InGaZnO$_{4}$ (amorphous, quench rate = 270 K/ps), O atom (bonded to 2 In and 1 Zn; 3.75 Å from the defect) at interstitial H (charge -1; as a hydroxyl; nearest metals In at 2.6 Å, In at 2.7 Å, Ga at 2.8 Å, In at 2.8 Å and In at 3.0 Å)
functional: HSE06 on r²SCAN geometries
remark: such values missed their lab check; a learned potential made the glass; metals trap two of the electrons, and in HSE06 such forms are almost never as stable as charge +1; includes a lasting rearrangement of the glass
C_Q(¹⁷O): 4.79 MHz